First-principles data

hexagonal SrSi$_4$O$_9$ in #188 | SevenNet-l3i5 (machine-learned potential) | formation enthalpy: -2.83 eV atom⁻¹
hexagonal LaHgPb in #186 | HISS | electronic density of states near the Fermi level (within about 0.2 eV): 0.581 states/eV per atom
trigonal CaK$_2$Se$_2$ in #164 | GLLB-SC (remark: doubtful) | hole conductivity effective mass (directional harmonic mean): 3.267 m₀
tetragonal Fe$_2$AgMg$_3$ in #123 | EAM (force field) | volume per atom: 17.6 Å³/atom
hexagonal ScP in #187, +1.5% axial strain in the [11-20] direction | mTASK | electronic density of states near the Fermi level (within about 0.2 eV): 0.054 states/eV per atom
CrFePt6 in P4/mmm | PBEsol | calculated energy gap: 0.00 eV
Cs4RhO4 in C2/m | PBEsol+SOC | magnetic moment per atom: 0.33 μ_B/atom
rhombohedral HgIn$_4$Sb$_4$Te in #160 | PET-OMat-S (machine-learned potential) | volume per atom: 36.7 Å³/atom
triclinic As$_2$SnTeSe$_4$ in #1 | r2SCAN | volume per atom: 33.6 Å³/atom
rhombohedral HfTaCSi in #160 | r2SCAN | calculated energy gap: 0.00 eV
rhombohedral FeBr$_3$ in #148 | HISS (remark: not the ground state) | calculated energy gap: 2.74 eV
orthorhombic Cs$_3$RbOI$_2$ in #71 | DSH | calculated energy gap: 3.83 eV
hexagonal TiNb$_2$AlC$_2$ in #194 | HSE06 | volume per atom: 12.9 Å³/atom
cubic PbTi$_2$SiO$_6$ in #225, 8 GPa | DD-r2SCANH | calculated min. direct gap: 2.548 eV
TiAg in Pm-3m, on the lattice of TiRu | AM05 | maximum spin magnetic moment on a single atom: 0.305 μ_B
CsAlS2 in C2/c, -2.25% uniaxial strain along [010] | PBEsol | energy relative to the unstrained structure: 1.010 meV atom⁻¹ | uniaxial stress (tension positive): -0.451 GPa